AlN, pair made of Ge replacing Al and Be replacing Al (Ge_Al–Be_Al), charge -1, spin 1/2, about Cs symmetry, nucleus: Al with 4 N at 1.86 to 1.90 Å, 3.16 Å from the atom with the most spin, mean of 2 alike; r²SCAN on HSE06 geometries (remark: this charge is never the stable one); ²⁷Al quadrupolar coupling constant: 1.79 MHz; Voronoi atomic spin population ρ: 0.011 electrons
corundum (Al2O3), pair made of N replacing O and Mg replacing Al (N_O–Mg_Al), charge +1, spin 1/2, about C1 symmetry, nucleus: Al with 5 O at 1.86 to 1.96 Å and 1 N at 2.06 Å, 2.06 Å from the atom with the most spin; DD-PBE0 on HSE06 geometries; ²⁷Al quadrupolar coupling constant: 4.39 MHz; Voronoi atomic spin population ρ: -0.002 electrons